An ordered monolayer of the amine C6H7N (R-NH2 → RNH2*, R = phenyl) on bare Cu(100) (4.51 molecules per nm², 2 per cell) was studied in optB88-vdW on rev-vdW-DF2 geometries (remark: not checked against measurements; noisy by about 0.05 eV), where its work function of the unfunctionalized surface equals 4.83 eV. Within LC-ωPBE-D3(BJ)/SMD//B3LYP-D4, aqueous-phase scission of the silicon–tin bond in SiH₂(OH)-SnH₃ (a molecular model for SiGeSn) by the HF₂⁻ ion (3 additional explicit water molecules, 1 M etchant, associative mechanism) (remark: this method missed its lab check; the change with temperature is unreliable; rough, as its top isn't a saddle) is found to have a log₁₀(k_TST/s⁻¹) per bond (80 °C, [etchant] = 1 M) of 4.0. the reaction Co(Me-amd)2* → Co(CH3NC(CH3)NCH2)(Me-amd)* + H* on Co/Si-terminated CoSi2(110) (Me-amd: N,N'-dimethylacetamidinate) was studied in harmonic transition-state theory on rev-vdW-DF2 (remark: this method missed its lab check on barriers), where its log₁₀ of the forward rate constant k_f (s⁻¹) at 200 °C equals 3.7, its log₁₀ of the forward rate constant k_f (s⁻¹) at 300 °C equals 5.3, its log₁₀ of the forward rate constant k_f (s⁻¹) at 400 °C equals 6.5, its base-10 logarithm of the per-site reverse rate constant in s⁻¹ at 300 °C and unit coverages equals 1.6 and its base-10 logarithm of the reactive sticking coefficient at 300 °C equals 0.0. Within ωB97M-V//ωB97X-D3(BJ), the gas-phase ligand exchange Cu(dmap)2 + SiH3N(CH3)2 → Cu(N(CH3)2)(dmap) + SiH3OCH(CH2N(CH3)2)(CH3) (dmap: 1-dimethylamino-2-propoxide) (remark: not checked against measurements) is found to have a molar reaction enthalpy Δ_rH at T = 298 K of 57.4 kJ mol⁻¹, a ΔG_r at 1 bar and 100 °C of 44.3 kJ mol⁻¹, a ΔG_r at 1 bar and 200 °C of 41.4 kJ mol⁻¹, a ΔG_r at 1 bar and 300 °C of 38.5 kJ mol⁻¹ and a ΔG_r at 1 bar and 400 °C of 35.8 kJ mol⁻¹. Within HSE06 on r²SCAN geometries, an O atom (bonded to 3 In; 2.72 Å from the defect) at an O vacancy with one H 4.3 Å away (charge -1; as H on metal; the missing O was bonded to 2 In and 1 Ga; the metals nearest to the vacant site are In at 1.8 Å, In at 2.0 Å, In at 2.2 Å, In at 2.3 Å and In at 3.8 Å) in amorphous In-Ga oxide (In:Ga = 2:1) (remark: such values missed their lab check; a learned potential made the glass; it may ionize in a larger cell; metals trap two of the electrons, and in HSE06 such forms are almost never as stable as charge +1) is found to have a nuclear quadrupole coupling constant C_Q of ¹⁷O of 6.17 MHz. Within HSE06-D3(BJ)//r²SCAN+rVV10 with a ωB97M-V cluster correction, the etch step (*O)SiF3 + Cl2(g) → *OCl + SiClF3(g) (Cl2 breaking the last Si-O back bond; once the site has reacted with 3 HF) on α-quartz SiO₂(0001) (bare, siloxane-bridged surface, no silanols) (periodic slab with a lateral area of 1.44 nm²) (remark: not checked against measurements) is found to have an E_ads of the reactant (negative if bound) of -0.24 eV, a ΔE (separated reactants → separated products) of 1.40 eV, a final-state energy relative to the separated reactants (products still adsorbed) of 1.16 eV and a desorption energy of the gas-phase product of 0.25 eV. Within r²SCAN+rVV10, a reconstruction of the F-bearing fluorinated (-111) facet of m-HfO₂, after HF adsorption (6.1 molecules nm⁻²) (lateral cell area of 1.31 nm²) (remark: a rebuilt layer, which a real surface needn't reach; from a provisional projection) is found to have an average ICOHP of intact back bonds to F and O before modification, for surface Hf that bonds to 2 added F of -3.85 eV and a bond-averaged ICOHP after surface treatment for the surviving backbonds to F and O of a surface Hf atom with 2 newly attached F of -3.79 eV. The reaction TaCl5 → TaCl4* + Cl* (dissociative adsorption) on clean Si(100) with a buckled-dimer p(2×2) reconstruction (periodic cell with a 1.18 nm² cross section) was studied in RPBE//r²SCAN+rVV10 (remark: not checked against measurements), where its E_ads before reaction (negative = bound) equals 0.02 eV, its product energy relative to the isolated reactants equals -1.06 eV and its ΔE_r (separated reactants → product) at the best site found equals -0.91 eV. Within a mean-field microkinetic model on optB88-vdW//rev-vdW-DF2 (worse than guessing on published processes), thermal ALD of Ni on an Ni(111) substrate with sequential NiCp2 and H₂ exposures, NiCp2 first (doses: 10 Pa for 2 s then 100 Pa for 10 s, with 5 s purges) (remark: this model missed its lab check; the model has no sink for the precursor's carbon, so any that stays limits growth) is found to have an ALD window lower temperature limit, 50–400 °C scan of 275 °C. Within r²SCAN+rVV10//rev-vdW-DF2, Al(N(CH3)2)Cl2 adsorbed on Al/Cu-terminated θ-CuAl2(101) (remark: the same calculation in rev-vdW-DF2 missed its lab check on binding energies) is found to have a ΔG of adsorption at 200 °C and a pressure of 10 Pa, harmonic adsorbate model of -1.03 eV, a ΔG of adsorption at 300 °C and a pressure of 10 Pa, harmonic adsorbate model of -0.75 eV and a ΔG of adsorption at 400 °C and a pressure of 10 Pa, harmonic adsorbate model of -0.48 eV. The V_Ge–Hᵢ complex in zincblende Si₀.₅Ge₀.₅ (#216) (alloy with ordered site occupancy, spin-only moment 0 μ_B at charge state -1, 1 μ_B at charge state -2) was studied in HSE06 (remark: the same atoms are lower as another defect; the spin is unsure), where its (-1/-2) defect level above the top of the valence band equals 0.98 eV and its (-1/-2) defect level below the bottom of the conduction band equals 0.11 eV. Within r2SCAN, Ni substituting for Ru at the metastable form of the coincidence interface of RuAl(110) with O-terminated α-quartz SiO2(0001) (substituting for Ru 0.6 Å from the interface plane, one solute atom per 1.26 nm², matched at 10:6 surface cells, rotated by 0°, SiO2 strained by 1.1% and -1%) (remark: not checked against measurements; an idealized interface, with no sites tried inside the SiO2; the partner has distorted; the clean interface may be only metastable; the host has moments that may be an artifact; the interface was relaxed in a higher electronic state) is found to have a segregation energy relative to a substitutional site in bulk RuAl (negative = favorable segregation) of -0.43 eV. Within CCSD(T)//ωB97X-D3(BJ), gas-phase CH₄ activation by IrCl(CO)₃ through oxidative addition to yield IrH(CH₃)Cl(CO)₃ (remark: the same calculation in ωB97M-V missed its lab check on activation energies; its basis overbinds saddles with such heavy atoms, so the barrier is probably too low) is found to have an enthalpy of activation at 298 K (singlet pathway, from separated reactants) of 141.1 kJ mol⁻¹. the third transition state along the aqueous NH₂O⁻ etching pathway of silicon, modeled as Si-Si bond cleavage in the Si(SiH₃)₂F-SiH₃ cluster (3 further explicit waters, etchant at 1 mol/L, associative path; at this point: Si-Si breaks) was studied in B3LYP-D4/C-PCM, where its d(Si–Si) for the bond to the leaving group equals 3.024 Å and its absolute value of the imaginary frequency equals 91 cm^-1. the cleavage of the Si-N bond in Si(NHSiH₃)(OH)₂-NHSiH₃ (Si3N4 cluster model) by aqueous HF in the presence of HCl (with 3 extra water molecules treated explicitly, 1 mol L⁻¹ preassembled etchant, via an associative pathway) was studied in ωB97M-V/C-PCM//B3LYP-D4 (remark: this method missed its lab check; the change with temperature is unreliable; ωB97M-V's Si-N barriers are far below those from measured etch rates), where its log10(k_Eyring/s⁻¹) per bond at 80 °C with 1 mol/L pre-associated etchant equals 8.2. Within r2SCAN, dissolved Mn in Os (P63/mmc) (remark: this method missed its lab check on differences between solutes) is found to have an activation energy for vacancy-mediated diffusion at equilibrium, referenced to the most stable site of 6.15 eV.